Within a mean-field microkinetic model on rev-vdW-DF2 (worse than guessing on published processes), thermal ALD of Cu on Cu(111) from Cu(P(CH3)3)(acac), then chd (doses: 10 Pa for 2 s then 100 Pa for 10 s, with 5 s purges, acac: acetylacetonate, chd: 1,3-cyclohexadiene) (remark: this model missed its lab check; the model has no sink for the precursor's carbon, so any that stays limits growth; unlimited, CVD-like growth from an endless supply of gas, with solid C favoured) is found to have a net growth per cycle (GPC) of Cu at 400 °C of 41 atoms/nm².